Computed values

We ran r2SCAN on the Σ5 (210)[001] symmetric tilt coincidence-site-lattice boundary in CsCl-type NiAl with Si occupying the Al site (most stable site, one solute atom per 0.73 nm²) and found that its smallest Si-Ni spacing around the Si solute is 2.32 Å, its smallest Si-Al spacing around the Si solute is 2.85 Å, its Bader charge of the Si solute is 0.27 e and its V_Voronoi of the Si solute is 11.0 Å³.
We ran r2SCAN on Si substituting for Al at the coincidence interface of NiAl(110) with Si-terminated 3C-SiC(111) (most stable site, one solute atom per 1.16 nm², matched at 10:14 surface cells, rotated by 10.9°, SiC strained by 1.4% and -0.6%) (remark: an idealized interface, with no sites tried inside the SiC) and found that its smallest Si-Ni spacing around the Si solute is 2.36 Å, its nearest Si neighbor distance of the Si solute is 2.39 Å, its smallest Si-Al spacing around the Si solute is 2.82 Å, its Bader charge of the Si solute is -0.13 e and its V_Voronoi of the Si solute is 12.8 Å³.